## bare amorphous InGaZnO4, O atom (in C2H3O2; bonded to C, and to In of the surface) of reacted acetic acid (split into C2H3O2 (on In and Zn) and H (on O)), coverage 0.86 per nm²
HSE06 ΔSCF on r2SCAN+rVV10 geometries results
remark: not checked against measurements; one small patch, and a learned potential made the glass; other products may be lower
ΔBE(O 1s) vs. O bonded to C in AcOH(g): -0.17 eV

## free-standing HfO2 slab (parent phase: monoclinic P21/c, orientation: (-111), cation layers: 5), adsorbate density 3 HCl/44 Å² on each face
one-shot HSE06 on r2SCAN+rVV10 orbitals and geometries results
remark: this method missed its lab check; sensitive to the arrangement of H; the k-mesh can miss a band edge
E_vac − E_VBM(bulk) averaged over both surfaces: 9.44 eV

## clean NiAl(110) slab, O atom (bonded to C and Ti) of intact adsorbed Ti(OMe)4, 1.08 nm⁻² coverage
RPBE ΔSCF on r2SCAN+rVV10 geometries results
remark: its lab check passed, but had no case like this
binding energy of the O 1s photoemission line (zero at the Fermi level, calibrated using one measured line): 531.24 eV

## Si(100)-(2×1), with one NH2 and one H on each dimer, and every NH2 on the same side of the row, band of the rock of NH2 bonded to Si (4 modes per cell) at the reacting site before the step N-H* + MoO2Cl2 → N-MoO2Cl* + HCl, 1.2 nm² cell
PBEsol results
remark: not checked against measurements; rough, from few k-points
in-plane infrared intensity I_x + I_y per cell: 380 km/mol

## methylated amorphous SiO2 (a model of SiOCH), with 2.8 Si-CH3 and 1.4 OH per nm², (1-ethyl-1,4-cyclohexadiene)(ethylbenzene)ruthenium adsorbed on a full inhibitor layer of (dimethylamino)trimethylsilane (bound by SiMe3(NMe2) + H* → SiC3H9* + C2H7N; 0.7 per nm²), 1.45 nm² cell
r2SCAN+rVV10 results
remark: crowded by its periodic images; one patch of a glass that a learned potential made; the slab may have a lower form
minimum interatomic distance between H of the adsorbed molecule and O of the substrate surface: 2.59 Å
precursor Ru height above the top non-hydrogen atom of the undisturbed layer: 0.7 Å
Bader net charge of the adsorbate: 0.01 e

## the asymmetric 38.2° tilt grain boundary about [111], (0 1 -1)/(-5 8 -3) in fcc Cu
PBEsol results
remark: not checked against measurements
excess energy of the grain boundary per unit area: 1.02 J/m²

## O vacancy in the vicinity of the a-InGaZnO4/a-Al2O3 interface, z = 1.2 Å into a-Al2O3 (z = 0 at interface 1), bonding neighbors: 2 Al, 1 Ga
HSE06 results
remark: one site in one model; one charge is only metastable; includes a wider rearrangement of the stack; not converged with the cell's size; a lower structure may be missing; this method missed its lab check
(+2/0) charge transition level above the VBM of amorphous Al2O3: 2.87 eV
trap level (+2/0) below E_C of a-Al2O3: 2.56 eV

## Al–N bond cleavage in Al(OH)2(H2O)-NHAl(OH)2(H2O) (AlN cluster model) by two HF molecules in aqueous solution, extra explicit H2O: 3, etchant: 1 mol/L, preassociated, pathway: metal binds incoming ligand first
r2SCAN-D4/SMD//B3LYP-D4 results
remark: this method missed its lab check; rough, as its top isn't a saddle; the metal has fewer neighbors than in many solids, so may react far more easily than its film; the metal may hold too few waters; ωB97M-V's barriers on metals are below measured ones; forms with a further bridge, which can be much lower, were left out
overall free-energy barrier ΔG‡ (25 °C, largest climb from the reactants or any earlier minimum): 53.5 kJ/mol
decadic logarithm of the Eyring–Polanyi rate per bond in s⁻¹ at 25 °C with the pre-formed etchant complex at 1 mol dm⁻³: 3.4

## heavily nitrogen-doped Si3Ge (P-4m2) with 12.5% germanium-site substitution (1.5×10²¹ cm⁻³), ordered alloy, periodic array of neutral dopants, at the undoped r2SCAN lattice, site symmetry m, no spin-orbit coupling
LAK on r2SCAN geometries results
remark: not checked against measurements; another form is close in energy, and other methods may prefer it
energy of the conduction valley at 0.33 of the way from Γ to Z relative to the band edge (undoped host): 0.156 eV
change on doping in the energy of the conduction valley at 0.33 of the way from Γ to Z relative to the band edge: 0.047 eV

## gaseous AlH, name: aluminium monohydride
CCSD(T)//ωB97X-D3(BJ) results
remark: not checked against measurements; more diffuse functions might bind the anion more
adiabatic electron affinity EA_ad: 0.21 eV
negative-ion vertical detachment energy: 0.20 eV

## reaction Ru(chd)(CO)3* → Ru(chd)(CO)2* + CO* on Ru/Si-terminated CsCl-type RuSi(110) precovered with 12.9 Si per nm², 1.7 nm² cell, chd: 1,3-cyclohexadiene
rev-vdW-DF2 results
remark: this method missed its lab check on clean surfaces' barriers; the clean surface's value is doubtful; it binds differently on the clean surface
change in transition-state energy from the clean surface, with both energies relative to the gas: 0.60 eV

## dissociation of adsorbed CH3CHCHC into CH2CHCHC* and H* on Al-terminated Al3Ti(110)
rev-vdW-DF2 results
remark: this method missed its lab check
activation barrier relative to the adsorbed reactant: 1.16 eV

## exchange reaction AlF3(g) + SiCl4(g) → AlClF2(g) + SiCl3F(g)
transition-state theory with Eckart tunneling on PW6B95-D3(BJ)//ωB97X-D3(BJ) results
remark: not checked against measurements
common logarithm of the high-pressure limiting rate coefficient in cm³ molecule⁻¹ s⁻¹ at 100 °C: -14.7
common logarithm of the high-pressure limiting rate coefficient in cm³ molecule⁻¹ s⁻¹ at 200 °C: -14.6
common logarithm of the high-pressure limiting rate coefficient in cm³ molecule⁻¹ s⁻¹ at 300 °C: -14.4
common logarithm of the high-pressure limiting rate coefficient in cm³ molecule⁻¹ s⁻¹ at 400 °C: -14.3

## Pbca Hf0.5Zr0.5O2 with 6.25% Sc cation-site substitution, 1.56% compensating O-site vacancies and 3.12% uncompensated O-site vacancies, 0 GPa, Hf15Zr15Sc2O61 quasirandom supercell, single configuration
r2SCAN+rVV10 results
remark: not checked against measurements
shortest pseudocubic lattice parameter: 5.019 Å
intermediate pseudocubic lattice parameter: 5.052 Å
long-axis lattice parameter of the pseudocubic cell: 5.230 Å

## LaPtIn (space group P-62m, No. 189), r2SCAN-relaxed structure
r2SCAN results
ballistic conductance per unit area across the (0001) plane: 0.487 ×10¹⁵ S/m²
ballistic conductance per unit area across the (10-10) plane: 0.339 ×10¹⁵ S/m²
ballistic conductance per unit area across the (11-20) plane: 0.339 ×10¹⁵ S/m²
ballistic conductance per unit area across the (10-11) plane: 0.464 ×10¹⁵ S/m²

## 0.5 ML O(3-fold hollow)/Mo(110)-(2×1), surface Mo atom (bonded to O and 10 Mo, and to C of the adsorbate; 1.1 Å below the adsorbate-free surface's top heavy atom) beside intact adsorbed butanal, 0.89 nm⁻² coverage
PBEsol ΔSCF on r2SCAN+rVV10 geometries results
remark: its lab check passed, but had no case like this
binding energy of the Mo 3d5/2 photoemission line (zero at the Fermi level, calibrated using one measured line): 228.10 eV
ΔBE(Mo 3d5/2) vs. the substrate peak: 0.21 eV

## β-silicon nitride (space group P63/m, No. 176), Si-site Zn (Zn_Si), net spin moment: 1 μB for charge -1, 0 μB for charge -2
HISS results
remark: this method missed its lab check
transition level ε(−/2−) measured from the VBM: 1.97 eV
transition level ε(−/2−) measured down from the CBM: 4.65 eV

## cristobalite-like germanium diselenide (space group I-42d, No. 122), Se-site As (As_Se)
DD-RSH-CAM results
remark: this method missed its lab check on levels
ZPL position for hole capture by a center of charge -1: 1.58 eV
reorganization energy for hole capture by the q = -1 defect: 0.28 eV
average phonon energy for hole capture in charge state -1: 30 meV
lower limit on the Huang–Rhys factor for hole capture by a center of charge -1: 9.1
classical barrier ΔE_b for non-radiative hole capture in the -1 charge state: 1.54 eV
free-to-bound emission peak (radiative hole capture, initial q = -1): 1.30 eV

## Ni5Al3 (space group Cmmm, No. 65), 0.2 at.% Ni excess, a < b
RPBE + dilute-defect thermodynamics results
remark: the same calculation in r2SCAN missed its lab check on diffusion in compounds; a lower path may exist
effective diffusion activation energy parallel to c at 300 °C, divacancy mechanism, including formation and migration terms: 3.18 eV
c-axis effective activation energy for diffusion mediated by Al interstitials at 300 °C, E_f + E_m: 5.20 eV

## wurtzite AlN with Be on 16.7% of the cation sites and Si on 16.7% of the cation sites, stress-free, one quasi-random Al32Be8Si8N48 cell
HSE06 results
clamped static relative permittivity perpendicular to the c axis: 8.69
c-axis static dielectric constant, strain-clamped: 9.90

## clean Ru(0001) compared with amorphous HfO2 with an OH density of 6.7 nm⁻², initial uptake of tetrakis(dimethylamido)hafnium after the inhibitor N,N-dimethylaniline (100 Pa; a full layer wherever it stays), precursor pressure at the surface 10 Pa
transition-state theory on rev-vdW-DF2//r2SCAN+rVV10 (no better than guessing on published processes) results
remark: this method missed its lab check on sticking probabilities; first steps on ideal surfaces, not a film's selectivity; one patch of a glass that a learned potential made; this approach missed its lab check on selectivity; uptake on Ru(0001) may be too high
log10(R_Ru(0001)/R_HfO2) for uptake at 150 °C: -18.6
log10(R_Ru(0001)/R_HfO2) for uptake at 250 °C: -17.1
log10(R_Ru(0001)/R_HfO2) for uptake at 350 °C: -15.8

## gaseous TaF5(thf), name: pentafluoro(tetrahydrofuran)tantalum
binary-encounter-Bethe (BEB) theory on Hartree-Fock orbitals with an ωB97M-V threshold results
remark: not checked against measurements; Hartree-Fock's electronic state may differ from DFT's
total electron ionization cross section at 12 eV: 0.0443 Å²
total electron ionization cross section at 15 eV: 0.369 Å²
total electron ionization cross section at 20 eV: 2.49 Å²
total electron ionization cross section at 30 eV: 8.18 Å²
total electron ionization cross section at 50 eV: 14.3 Å²
total electron ionization cross section at 70 eV: 16.7 Å²

## cobalt disilicide (space group Fm-3m, No. 225), fluorite structure, equibiaxial tensile strain in the (100) plane, relaxed along the plane normal
r2SCAN results
remark: past the first instability in r2SCAN
relative volume change at 14% biaxial strain: 18.0 %
relative volume change at 16% biaxial strain: 21.3 %
relative volume change at 18% biaxial strain: 24.8 %
relative volume change at 20% biaxial strain: 28.3 %
relative volume change at 22% biaxial strain: 32.1 %
relative volume change at 24% biaxial strain: 35.8 %

## zinc-blende boron phosphide (space group F-43m, No. 216), P-site Ge (Ge_P), 1E20 defects/cc, defect charge -1, free-carrier scattering off
PBEsol (partly with r2SCAN force constants) + T-matrix and Boltzmann transport results
remark: the same calculation in r2SCAN missed its lab check on dopants that give free carriers
κ_ph at T = 200 K: 330 W/m·K
κ_ph at T = 400 K: 147 W/m·K
κ_ph at T = 600 K: 102 W/m·K

## amorphous TiO2 with 4.1 OH per nm², reaction AcOH → OAc* + H* (by O-H scission; AcOH = acetic acid), 1.46 nm² cell
ωB97M-V//r2SCAN+rVV10 results
remark: r2SCAN+rVV10 missed its lab check on barriers; one patch of a glass that a learned potential made
E_a from the adsorbed state: 0.27 eV
transition-state energy relative to the separated reactants: -1.01 eV

## t-ZrO2:In (P42/nmc) with 6.25% In on the cation sublattice and 1.56% charge-compensating V_O on the O sublattice, lattice-matched to the polar phase's (111) plane under 0% biaxial strain, own minimum-energy orientation, cation disorder from a single Zr30In2O63 SQS
LDA results
remark: not checked against measurements
calculated energy band gap (counting any defect levels): 3.65 eV

## proton dissociation step [In(C5H7O2)(H2O)4]^2+ <=> [In(C5H7O2)(OH)(H2O)3]^+ + H^+ in water, ligand, in any protonation state: acetylacetonate
ωB97M-V/SMD//B3LYP-D4 with 12 explicit outer waters results
remark: this method missed its lab check; the method's mean absolute error on like measurements is 1.6 log units
negative base-10 logarithm of the acid dissociation constant at 25 °C: 4.7
standard Gibbs energy of reaction (Δ_rG°) at 25 °C: 26.9 kJ/mol

## wurtzite-type AlN with zinc substituted on 6.25% and molybdenum on 2.08% of the cation sites, zero pressure, one Al44Zn3MoN48 SQS, single-domain state
HSE06 results
remark: not checked against measurements
second-order elastic constant C11: 386 GPa
second-order elastic constant C12: 139 GPa
second-order elastic constant C13: 108 GPa
second-order elastic constant C33: 347 GPa
second-order elastic constant C44: 113 GPa

## the gas-phase dissociative electron attachment e⁻ + ReO3(NH2) → ReO3 + NH2⁻
ωB97M-V//ωB97X-D3(BJ) results
remark: not checked against measurements
minimum energy thermochemically required for the reaction at 0 K: 3.27 eV

## elementary step hfac* + H2O* → H(hfac)* + OH* over Ir(211), Hhfac: hexafluoroacetylacetone (enol), hfac: hexafluoroacetylacetonate
rev-vdW-DF2 results
remark: not checked against measurements
energy change of the surface reaction, each species adsorbed on its own: -0.32 eV

## lanthanum interstitial in amorphous SiOCN with 11% hydrogen, total charge +1, E_F halfway between the band edges, sample mean over cells with the metal at each cell's lowest-energy site
PBEsol on r2SCAN geometries results
remark: not checked against measurements; the glass is a bond-switching model
solution energy with respect to elemental bulk La: -1.98 eV
E_sol (ref. free La atom): -6.72 eV

## gas-phase silylation Cu(hfac)(vtms) + SiH4 → Cu(SiH3)(vtms) + Hhfac, Hhfac: hexafluoroacetylacetone (enol), hfac: hexafluoroacetylacetonate, vtms: vinyltrimethylsilane, SiC5H12
ωB97M-V//ωB97X-D3(BJ) results
Eckart transmission coefficient for the highest-energy transition state at 100 °C: 1
Eckart transmission coefficient for the highest-energy transition state at 200 °C: 1
Eckart transmission coefficient for the highest-energy transition state at 300 °C: 1
Eckart transmission coefficient for the highest-energy transition state at 400 °C: 1